Calculated properties

formula & symmetry & system & functional & remark & result \\
\hline
Ti2TcO6 & P-421m & - & r²SCAN+U & not an altermagnet, but too close in energy to one to be ranked & current spin polarization P (maximized over direction) 0.00 %; max. AM spin splitting 0.00 eV; mean altermagnetic spin-splitting energy ⟨ΔE⟩ 0.000 eV \\
Y2NF3 & P42/mcm & (111) surface & r²SCAN & - & E$_{vac}$ − E$_{VBM}$ 4.63 eV \\